First-principles data

| crystal | system | theory | remark | result |
|---|---|---|---|---|
| amorphous gallium zinc oxide with an atomic Ga:Zn ratio of 1:2 | O atom (neighbours Ga at 1.89 Å (which has 4 O), Ga at 1.90 Å (4 O), Zn at 1.97 Å (4 O)), quenched, defect-free, sample ID 5, 1 eV broadening applied, energy calibrant: measured ZnO peak | LAK with a full core hole on r2SCAN geometries | not checked against measurements; a learned potential made the glass | O K-edge absorption cross section at the 1st of 2 peaks 1.16 Mb; O K-edge XANES peak height (absolute cross section, 2nd of 2 peaks) 0.48 Mb |
| amorphous In-Zn oxide (In:Zn = 1:1) | O atom (neighbours Zn at 1.89 Å (which has 4 O), Zn at 1.96 Å (5 O), In at 2.06 Å (5 O)), defect-free, quenched sample 5, 1 eV broadening, energy scale calibrated to ZnO's measured peak | LAK with a full core hole on r2SCAN geometries | not checked against measurements; a learned potential made the glass | O K-edge absorption cross section at the 1st of 4 peaks 0.78 Mb; O K-edge XANES peak height (absolute cross section, 2nd of 4 peaks) 0.90 Mb; σ$_{peak}$ (O K-edge XAS, peak 3 of 4) 0.46 Mb; σ$_{peak}$ (O K-edge, peak 4 of 4) 0.48 Mb |
| InGaZnO$_4$ quenched into the amorphous state at 3 K ps⁻¹ | O atom (neighbours Ga at 1.85 Å (which has 4 O), Ga at 1.88 Å (4 O), Ga at 1.89 Å (4 O)), quenched, defect-free, sample ID 5, 1 eV broadening applied, energy calibrant: measured ZnO peak | r2SCAN with a full core hole | not checked against measurements; a learned potential made the glass | O K-edge absorption cross section at the 1st of 2 peaks 1.01 Mb; O K-edge XANES peak height (absolute cross section, 2nd of 2 peaks) 1.22 Mb |
| amorphous In-Ga oxide (In:Ga = 1:2) | O atom (neighbours In at 2.11 Å (which has 6 O), In at 2.20 Å (5 O), In at 2.24 Å (5 O), In at 2.29 Å (6 O)), defect-free, quenched sample 2, 1 eV broadening, energy scale calibrated to ZnO's measured peak | r2SCAN with a full core hole | not checked against measurements; a learned potential made the glass | O K-edge absorption cross section at the 1st of 4 peaks 1.06 Mb; O K-edge XANES peak height (absolute cross section, 2nd of 4 peaks) 0.71 Mb; σ$_{peak}$ (O K-edge XAS, peak 3 of 4) 0.73 Mb; σ$_{peak}$ (O K-edge, peak 4 of 4) 0.40 Mb |